Computed values

tetragonal Ba2 Cu1 Hg1 O4 (space group P4/mmm, tetragonal), Hg<sub>i</sub><sup>×</sup> defect, 32-atom supercell, referenced to the pure elements by DFT (PBE) (remark: doubtful: it includes the strain energy of another functional's geometry) -> formation energy 1.36 eV
orthorhombic O4 Sb1 Sc1 (space group Cmmm, orthorhombic), Mn<sub>Sc</sub> defect, 1/4 substitution by DFT (PBE) -> cell length a 6.626 Å, cell length b 7.011 Å, c 3.132 Å, average distance from the dopant site to its 6 nearest neighbors 2.040 Å, volumetric strain based on volume per atom -1.181 %
cuprostibite (dicopper antimonide), (001) surface plane, slab thickness = 18.4 Å by PBEsol+D3(BJ) (remark: doubtful) -> N(E) within ~0.2 eV of E<sub>F</sub> 0.384 states/eV per atom
Au3Cu (space group P4/mmm), (110) surface, 6.1 Å film by rev-vdW-DF2 (remark: doubtful: it includes the strain energy of another functional's geometry) -> surface energy per unit area 1.34 J m⁻²
Ge3Sb2Se6 (space group Cm), Cd substituting for Sb (site 1 of 2), 1 in 6 by DFT (LDA) -> N(E) within ~0.4 eV of E<sub>F</sub> 0.132 states/eV per atom
monoclinic chromium difluoride (space group P2<sub>1</sub>/c, monoclinic), Ag<sub>Cr</sub> defect, (100)-oriented, in-plane biaxial strain of -1.2%, 1 of 12 sites doped by DFT (PBEsol) -> cell spin magnetic moment 43 μB, largest local magnetic moment (spin contribution) 3.006 μB
trigonal zinc silicon nitride (space group P3m1, trigonal) by optB88-vdW -> calculated band gap 0.80 eV
hcp elemental silver(0001) surface (space group P6<sub>3</sub>/mmc, hexagonal), slab thickness = 19.1 Å by LDA+SOC -> work function φ 4.78 eV [observed: Ag (Fm-3m): work function = 4.52 eV]
ZnCdHfGeO6 (space group R3) by DFT (LDA) (remark: doubtful: it includes the strain energy of another functional's geometry) -> formation energy referenced to the R3 phases of Zn<sub>2</sub>HfGeO<sub>6</sub> and Cd<sub>2</sub>HfGeO<sub>6</sub> 22.50 meV/atom
GaAlAsSb (space group P3m1), (11-20) surface, 6.3 Å film by DFT (LDA) -> valence band maximum below the vacuum level 5.24 eV
As2 Mg1 Sn1, slab model of the (11-20) surface, about 9 Å thick, orientation given in the ordered crystal's axes, with antimony in place of the outermost arsenic by hybrid DFT (HSE06) -> calculated minimum direct band gap 0.928 eV
tetragonal Ca2 Cr1 O8 W1 (space group I-4m2, tetragonal) by DFT (r2SCAN) -> ΔE<sub>f</sub> -2.68 eV atom⁻¹
tetragonal Cu1 O2 Sn1 (space group P4mm, tetragonal) by PBE+D3(BJ) -> volume per atom 15.3 A^3/atom
orthorhombic Al1 Ga1 Mg1 O4 (space group Imma, orthorhombic), V<sub>Ga</sub><sup>×</sup> defect, 28 atoms/cell by revPBE -> cell spin magnetic moment 3 μB, largest local magnetic moment (spin contribution) 0.267 μB
Ga5P4As (space group Cm), (010) surface, 5.9 Å film by PBE0@PBE -> EA 4.31 eV
monoclinic Nb1 S4 Se2 Ta1 W1 (space group Cm, monoclinic) by DFT (LDA) (remark: doubtful: the average over energy may be far from the value at the Fermi level itself, and can even change the other way) -> N(E) within ~0.4 eV of E<sub>F</sub> 0.417 states/eV per atom
monoclinic Cd1 Mg3 S3 Se3 Zn2 (space group Cm, monoclinic) by DFT (PBE) -> ε(0) 8.8
orthorhombic Bi1 Ga1 Zr2 (space group Amm2, orthorhombic) by PET-OMat-S (machine-learned potential) -> ΔE<sub>f</sub> -0.33 eV atom⁻¹
trigonal Al2 Ge2 Y1 (space group P-3m1, trigonal) by SCAN -> N(E) within ~0.4 eV of E<sub>F</sub> 0.293 states/eV per atom
zinc-blende Si<sub>0.5</sub>Ge<sub>0.5</sub>(110) surface, H-terminated 17.8 Å slab by SevenNet-l3i5 (machine-learned potential) -> surface energy referenced to the bulk and molecular H<sub>2</sub> 0.281 J m⁻²
orthorhombic ordered MoGe<sub>0.5</sub>Si<sub>1.5</sub>(010) surface (space group Amm2, orthorhombic), slab thickness = 4.6 Å by DFT (PBEsol) -> average distance from each atom to its closest neighbor 2.520 Å, slab thickness between the outermost nuclei 2.776 Å, minimum atomic pair distance r<sub>min</sub> 2.487 Å
orthorhombic Mo1 N2 Nb1 (space group Pmm2, orthorhombic) by PET-OMAD-S (machine-learned potential) -> ΔE<sub>f</sub> -0.96 eV atom⁻¹
tetragonal In1 N2 Y1(100) surface (space group P4/nmm, tetragonal), slab thickness = 6.9 Å by HSE06@PBE -> valence band maximum below the vacuum level 4.57 eV
tetragonal Au2 Ti1 (space group I4/mmm, tetragonal) by DFT (r2SCAN) -> N(E) within ~0.4 eV of E<sub>F</sub> 0.496 states/eV per atom, spin polarisation near the Fermi level 42.42 %, largest local magnetic moment (spin contribution) 0.413 μB
ZrN (space group Immm), Hf substituting for Zr, under +3% of biaxial strain in the (110) plane, 25% Hf by DFT (PBEsol) -> cell length a 3.141 Å, cell length b 3.315 Å, c 4.689 Å, average distance from the dopant site to its 6 nearest neighbors 2.291 Å, volumetric strain based on volume per atom -0.401 %
monoclinic ordered BiBr<sub>1.5</sub>I<sub>1.5</sub> (space group Cm, monoclinic), nanosheet, 1-layer-thick film by PBE+D3(BJ) (remark: doubtful) -> EA 3.95 eV
HfTiN2 (space group Pmmn), (010) surface, 6.6 Å film by DFT (PBE) -> N(E) within ~0.2 eV of E<sub>F</sub> 0.390 states/eV per atom
D03 Fe<sub>3</sub>Ga(110) surface (space group Fm-3m, cubic), slab thickness = 6.0 Å by DFT (PBEsol) -> net magnetic moment μ 1.72 μB/atom
Nb4Co4Sn3Pb (space group P-43m), neutral Co vacancy, 24-atom cell, from the pure elements by PBE+rVV10L (remark: doubtful: it includes the strain energy of another functional's geometry) -> formation energy 2.55 eV
trigonal As2 B6 P1 Sb3 (space group P31m, trigonal) by SevenNet-l3i5 (machine-learned potential) -> Hill shear modulus 68.35 GPa, Young's modulus (Voigt–Reuss–Hill average) 174.1 GPa, Γ-point frequency of the computational cell's topmost phonon branch 774.7 cm-1, formation energy referenced to the P3m1 phases of B<sub>2</sub>PSb and B<sub>2</sub>AsSb -6.174 meV/atom, Hill-averaged Poisson ratio 0.274, Vickers hardness (empirical model) 10.32 GPa
orthorhombic ordered RhSi<sub>0.5</sub>Ge<sub>0.5</sub>(010) surface (space group Pmc2<sub>1</sub>, orthorhombic), slab thickness = 12.9 Å by DFT (LDA) -> work function φ 4.88 eV
rhombohedral ordered Hf<sub>0.8</sub>Ti<sub>0.2</sub>C (space group R-3m, rhombohedral) by DFT (r2SCAN) -> ΔE<sub>f</sub> -1.09 eV atom⁻¹